Crystal & Symmetry & Case & Functional & Remark & Result \\
\hline
near-interfacial O_i defect in an a-HfO$_2$/a-In$_2$O$_3$ stack & - & on the a-In$_2$O$_3$ side, 6.9 Å from interface 1, bonds: 2 O at charge +2, 4 In at charge -2 & HSE06 & one site in one model; one charge is only metastable; the glass itself may hold the carrier; its depth differs with its charge; this method missed its lab check & 0/-1 CTL referenced to the VBM of amorphous In$_2$O$_3$ 2.60 eV; E$_C$ − E$_t$ (0/-1, a-In$_2$O$_3$) -0.57 eV; 0/-1 CTL referenced to the VBM of amorphous HfO$_2$ 2.79 eV; E$_C$ − E$_t$ (0/-1, a-HfO$_2$) 2.76 eV \\
(0001)-oriented β-Si$_3$N$_4$ with 6.0 NH$_2$ and 6.0 NH surface species per nm² & - & band of the symmetric N-H stretch of weakly hydrogen-bonded NH2 bonded to Hf and Si (one mode per cell) at the reacting site before the step N-HfCl3* + N2H4 → N-HfCl2(NHNH2)* + HCl (earlier: HfCl4 binds at N-H and loses Cl as HCl), 1.5 nm² supercell & r2SCAN+rVV10 & not checked against measurements & infrared intensity per cell for polarization perpendicular to the surface 0.0 km/mol \\
boron nitride (BN) & P6$_3$mc & wurtzite, uniaxial tension along [2$\bar{1}$$\bar{1}$0], all other stress components relaxed & r²SCAN & - & length of the most stretched B–N bond at 0% tensile strain 1.561 angstrom; length of the most stretched B–N bond at 1% tensile strain 1.570 angstrom; length of the most stretched B–N bond at 2.5% tensile strain 1.584 angstrom; length of the most stretched B–N bond at 5% tensile strain 1.609 angstrom; length of the most stretched B–N bond at 7.5% tensile strain 1.635 angstrom; length of the most stretched B–N bond at 10% tensile strain 1.663 angstrom \\
O dangling bond (backed by one Si) near the interface of SiO2 on the polar faces of 4H-SiC & - & 3.3 Å into the amorphous SiO2 from interface 1, the Si face, (0001), of 4H-SiC against SiO2, total charge +1, reaction: among the atoms of O-H + H on an anion, a step that breaks Si-C, O-H and O-H and forms C-H and O-H & HISS & one path at one site in one model; a more direct path may be much lower; an end point may not be fully relaxed; more than one step, with one saddle converged; the same calculation in HSE06 missed its lab check & energy of the transition state relative to the neutral dangling bond alone, H$_2$ in the gas phase and a hole at the valence-band edge of 4H-SiC -3.26 eV \\
a Ga vacancy near the interface of pseudomorphic In0.5Ga0.5As on InP(001) & - & 8.1 Å into the In0.5Ga0.5As from interface 1, at a site bonded to 4 As & HSE06 & one site in one model & total spin moment in charge state -2 1 μ_B; d(As–As), shortest across the vacancy in the -2 charge state 3.51 angstrom; max. Hirshfeld spin per atom (As, q = -2) 0.26 μ_B \\
a single Zr adatom on monolayer 1T-HfS2 & - & - & transition-state theory on HSE06//r2SCAN+rVV10 with r2SCAN+rVV10's prefactor & the same calculation in r2SCAN+rVV10 missed its lab check on barriers; assumes that the spin changes freely along the path & single-path hopping rate in the most favourable direction at 25 °C 7e-07 s⁻¹; single-path hopping rate in the most favourable direction at 100 °C 0.0042 s⁻¹; single-path hopping rate in the most favourable direction at 250 °C 83 s⁻¹; single-path hopping rate in the most favourable direction at 400 °C 20000 s⁻¹ \\
the reaction cyclo[C(CHCH2)CCCHCH]* → cyclo[C(CHCH)CCCHCH]* + H* on Al-terminated NiAl(100) & - & - & r2SCAN+rVV10//rev-vdW-DF2 & not checked against measurements & Δ$_r$E for separately adsorbed species -0.12 eV \\
reaction 5/3 Ni2Al3(s) + NiCl2(g) → 13/3 NiAl(s) + 1/3 [AlCl3]2(g) & - & - & optB88-vdW//rev-vdW-DF2 & this method missed its lab check, putting depositions too far uphill & electronic reaction energy ΔE$_r$ -4.19 eV; reaction free energy at 200 °C with each gas at 1 bar -3.68 eV; reaction free energy at 300 °C with each gas at 1 bar -3.57 eV; reaction free energy at 400 °C with each gas at 1 bar -3.47 eV \\
bare WC(0001), ending in W & - & ordered monolayer of the carboxylic acid C11H5F17O2 (R-COOH → RCOO* + ½ H2, R = 1H,1H,2H,2H-perfluorodecyl), coverage 2.73 molecules nm⁻², 1 per surface cell & rev-vdW-DF2 & this kind of calculation missed its lab check; such tilts were far too large; a carboxylate has bent over, and binds through its carbon too & θ$_{tilt}$ of the chains (vs surface normal) 50 degrees \\
monoclinic gallium oxide & - & Sn replacing Ga next to Fe replacing Ga (Sn$_{Ga}$–Fe$_{Ga}$), energetically preferred configuration in each charge state & r²SCAN & the supercell may bias an open shell's anisotropy; not checked against measurements & rate of change of formation energy with (001) in-plane biaxial tensile strain at charge 0 -190 meV/%; formation energy change per unit tensile strain under [100] uniaxial stress, defect charge 0 -30 meV/% \\
clean rutile TiO$_2$(110) surface & - & surface Ti atom (bonded to 5 O, and to Cl of the adsorbate; 1.0 Å below the adsorbate-free surface's top heavy atom) beside reacted SiMe3Cl (split into C3H9Si (on O) and Cl (on Ti)), adsorbate coverage of 0.87 per nm² & PBEsol ΔSCF on r2SCAN+rVV10 geometries & its lab check passed, but had no case like this; other products may be lower; less sure, as electrons probably drifted into a level that the hole pulls down; less sure for a transition metal in a compound & Ti 2p3/2 CLS relative to the substrate component 0.19 eV \\
association complex formed by TaH$_3$(CH$_3$O)$_2$ and BH$_3$ in the gas phase before they exchange ligands to yield TaH$_4$(CH$_3$O) and BH$_2$OCH$_3$ & - & singlet spin state & PBE0-D3(BJ)//ωB97X-D3(BJ) & not checked against measurements & enthalpy relative to the separated reactants at 298 K -184.7 kJ mol⁻¹ \\
exchange reaction HfF$_4$(g) + Al(N(CH$_3$)$_2$)3(g) → Hf(N(CH$_3$)$_2$)F$_3$(g) + Al(N(CH$_3$)$_2$)2F(g) & - & - & r2SCAN-D4//ωB97X-D3(BJ) & not checked against measurements & molar reaction enthalpy Δ$_r$H at T = 298 K -0.5 kJ mol⁻¹ \\
product complex of the gas-phase protolysis Rh(EtCp)(cod) + N2H4 → Rh(NH2NH)(cod) + EtCpH & - & singlet; EtCpH: 1-ethylcyclopentadiene, cod: 1,5-cyclooctadiene & r2SCAN-D4//ωB97X-D3(BJ) & not checked against measurements & enthalpy relative to the separated reactants at 298 K 66.1 kJ mol⁻¹ \\
amorphous In-Ga-Zn oxide (In:Ga:Zn = 3:1:2) & - & In atom (bonded to 6 O; 2.93 Å from the defect) at interstitial H (charge +1; as a hydroxyl; nearest metals Ga at 2.3 Å, In at 2.7 Å, In at 2.7 Å, In at 2.9 Å and In at 2.9 Å) & HSE06 on r2SCAN geometries & such values missed their lab check, which had only other elements; a learned potential made the glass; includes a lasting rearrangement of the glass & nuclear quadrupole interaction constant C_Q(¹¹⁵In) -212 MHz \\
SiO$_2$/Si(110) & - & Si dangling bond (backed by three Si, a centre of the Pb family) near the interface, 0.9 Å into the Si from interface 1, total charge 0, reaction: Si• + H2S → Si-SH + H & r2SCAN+rVV10 + transition-state theory with a kT/h prefactor & one path at one site in one model; the bonds that change differ from those named; the released atom ends up bonded, not free; the products have a lower arrangement; not checked against measurements & common logarithm of the zero-point-corrected back-reaction rate in s⁻¹ at 125 °C 7.2; common logarithm of the zero-point-corrected back-reaction rate in s⁻¹ at 400 °C 9.8 \\